DFT results

harmonic transition-state theory on RPBE//rev-vdW-DF2 gives the splitting of adsorbed H₂ into 2 adsorbed hydrogen atoms on the molybdenum (110) surface bearing 1.7 acetylacetonate groups per square nanometer (1.75 nm² cell, acac: acetylacetonate) (remark: the search may have missed a lower arrangement of the layer) a log10 of the rate constant of the forward reaction in s⁻¹ at 200 °C of 13.0, a log10 of the rate constant of the forward reaction in s⁻¹ at 300 °C of 13.1, a log10 of the rate constant of the forward reaction in s⁻¹ at 400 °C of 13.1, a common logarithm of the rate constant of the back reaction in s⁻¹ per site, at 300 °C and unit coverages of 2.9 and a log10 of the reactive uptake coefficient at 300 °C, excluding site blocking by the layer of -0.5. harmonic transition-state theory on RPBE//rev-vdW-DF2 gives hydrogen-assisted abstraction Ir(CH₂CHCH₂)₃* + H* → Ir(CH₂CHCH₂)₂* + CH₃CHCH₂* on Ir(211) precovered with 5.5 H per nm² (in-plane cell area 1.82 nm²) (remark: only an estimate, as no saddle converged; may be too fast, as any rise to the separated fragments isn't counted) a lg(kf/s⁻¹) at 200 °C, site-normalised, unit coverages of -0.1, a lg(kf/s⁻¹) at 300 °C, site-normalised, unit coverages of 2.1 and a lg(kf/s⁻¹) at 400 °C, site-normalised, unit coverages of 3.7.